Computed values

PBEsol predicts that Ti(In) in InAg2MgF7 (Imma, no. 74) (1 in 4) (remark: doubtful) has a total spin moment per cell of 0.222 μB and a largest local magnetic moment (spin contribution) of 0.159 μB. r2SCAN gives neutral Mn(i) in Mn3Cs2Se4 (Ibam, no. 72) (36-atom cell) (remark: not the ground state) a total spin moment per cell of 63 μB and a largest local magnetic moment (spin contribution) of 4.498 μB. PBEsol predicts that neutral V(Si) in AlBaSiF (P4/nmm, no. 129) (32-atom cell) (remark: doubtful: the moment doesn't fit the electron count, so bands are partly filled on this k-mesh) has a total spin moment per cell of 0.846 μB and a largest local magnetic moment (spin contribution) of 0.044 μB. PBEsol gives Ge(P) (6-fold site) in AuRbCsP (Amm2, no. 38) (1 in 8) a total spin moment per cell of 1 μB and a largest local magnetic moment (spin contribution) of 0.211 μB. PBEsol predicts that Rh10Ag2Ir3Fe (Pmm2, no. 25) (close pair) (remark: doubtful) has a total spin moment per cell of 3.679 μB. r2SCAN gives neutral V(Al) (site 5 of 5) in Al5In2P5As2 (R3m, no. 160) (42-atom cell) (remark: doubtful: the moment doesn't fit the electron count, so bands are partly filled on this k-mesh) a total spin moment per cell of 2.749 μB and a largest local magnetic moment (spin contribution) of 0.295 μB. PBEsol gives neutral Al(i) in Al7P5As2 (R3m, no. 160) (56-atom cell) (remark: doubtful: the moment doesn't fit the electron count, so bands are partly filled on this k-mesh) a total spin moment per cell of 0.567 μB and a largest local magnetic moment (spin contribution) of 0.022 μB. MS0 gives Se(Ta) in Ta2SrBa3O9 (P-3m1, no. 164) (1 in 4) a total spin moment per cell of 1 μB and a largest local magnetic moment (spin contribution) of 0.187 μB.